DFT results

At the PBEsol level, orthorhombic ordered Rb0.5K0.5NbO3 in No. 38 (2 + 2 superlattice) shows a formation energy of -2.61 eV per atom.